Simulation summary

## Ti-Mn-Sn compound TiMnSn₄ (space group P6₂22)
DFT (r2SCAN) results
heat of formation: -0.11 eV/atom

## lithium copper germanide LiCuGe (space group P4/nmm)
DFT (r2SCAN) results
heat of formation: -0.14 eV/atom